DFT results

Crystal  Case  Functional  Remark  Quadrupole coupling C_Q of ¹¹⁵In [MHz]  Field-gradient asymmetry η
amorphous InGaZnO₄ cooled from the melt at 270 K/ps  In atom (bonded to 5 O; 2.72 Å from the defect) at interstitial H (charge -1; as a hydroxyl; nearest metals Ga at 2.5 Å, Ga at 2.6 Å, Zn at 2.6 Å, In at 2.7 Å and Ga at 2.8 Å)  r²SCAN  such values missed their lab check, which had only other elements; a learned potential made the glass; it may ionize in a larger cell; metals trap two of the electrons, and in HSE06 such forms are almost never as stable as charge +1; includes a lasting rearrangement of the glass  -180  0.59